Computed values

PBEsol predicts that fluorite-type Sn2Pt (Fm-3m, #225) has a bulk modulus B0 of 108 GPa. PBE0 gives In5AlSbAs5 (Pm, #6) a calculated minimum vertical band gap of 1.192 eV. MACE-MPA-0 (machine-learned potential) predicts that PtCoFe6 (P4/mmm, #123) (ε_[110] = -1%, uniaxial) has a V/N of 12.4 Å³/atom. PBE gives ZnCdS2 (P3m1, #156) a calculated energy gap of 1.45 eV. PBE predicts that Sn3GeSi2N8 (Pm, #6) has a shortest N nearest-neighbour distance of 1.733 Å and a longest N bond length in the first coordination shell of 2.086 Å. LDA gives Sn2GeSi (Pmm2) (+1.5% biaxial strain in the (001) plane) (remark: doubtful) an average DOS within approximately ±0.2 eV of the Fermi level of 0.076 states/eV per atom. GLLB-SC predicts that Zn3Be3S4Se2 (Cm, #8) (ε_[001] = +1%, uniaxial) has an average electron effective mass of 0.24 m_e. rev-vdW-DF2 predicts that Ta3CN2 (Amm2, #38) (ε_[010] = +1.5%, uniaxial) has an average DOS within approximately ±0.4 eV of the Fermi level of 0.232 states/eV per atom.